When MgMoF<sub>6</sub> (space group No. 12) is calculated with rVV10, the magnetization M is 0.25 μB per atom.
We ran GGA-PBEsol on a (101) film of VCu<sub>2</sub> (~10 Å thick ({331} of the parent cubic lattice), outermost Cu replaced by Au) and found that its magnetization M is 0.10 μB per atom.
When CmAs (space group No. 225) is calculated with GGA-PBEsol, the magnetization M is 3.47 μB per atom.
When KErTe2 (space group R-3m) is calculated with r²SCAN, the magnetization M is 0.72 μB per atom.
We ran GGA-PBEsol on GdNi<sub>2</sub>Al<sub>5</sub> (space group No. 12) and found that its magnetization M is 0.88 μB per atom.
When Fe<sub>2</sub>RhAu (space group No. 139) is calculated with PBEsol+SOC, the magnetization M is 1.62 μB per atom.
We ran GGA-PBEsol on cobalt (space group No. 166) and found that its magnetization M is 1.66 μB per atom. When Co (hexagonal) is measured, the saturation moment per atom is 1.715 μB (saturation moment at 0 K).
When MnBeTe<sub>2</sub> (space group No. 8) is calculated with revTPSS (remark: not the ground state), the magnetization M is 1.25 μB per atom.
When a (101)-oriented Ti<sub>5</sub>CrRh<sub>4</sub> surface (space group No. 123) (11.7-Å-thick slab) is calculated with r²SCAN (remark: doubtful), the magnetization M is 0.28 μB per atom.
We ran HSE on the (11-20) surface of Co2Ni2InSb (space group P-6m2) (4.2 Å film) (remark: not the ground state) and found that its magnetization M is 0.95 μB per atom.
We ran r²SCAN on a (110)-oriented Hf<sub>3</sub>TaMn<sub>4</sub> surface (space group No. 123) (4.4-Å-thick slab) and found that its magnetization M is 1.11 μB per atom.
We ran r²SCAN on a (010)-oriented NpPt surface (space group No. 63) (10.3-Å-thick slab) (remark: doubtful: the cells may be in different spin or electronic states, so their differences needn't come from the stated change) and found that its magnetization M is 2.08 μB per atom.
We ran EV93 on the (100) surface of HoSF (space group P4/nmm) (3.7 Å film) and found that its magnetization M is 1.33 μB per atom.
We ran HSE on a (110)-oriented RuFeRhGa surface (space group No. 216) (6.3-Å-thick slab) and found that its magnetization M is 1.23 μB per atom.
We ran GGA-PBEsol on the (001) surface of RuInO4 (space group P2/c) (5.2 Å film) (remark: not the ground state) and found that its magnetization M is 0.17 μB per atom.
We ran r²SCAN on Mn<sub>3</sub>ReO<sub>6</sub> (space group No. 14) (remark: not the ground state; doubtful: the run may have ended in a false, metastable or unconverged electronic or spin state) and found that its magnetization M is 1.01 μB per atom.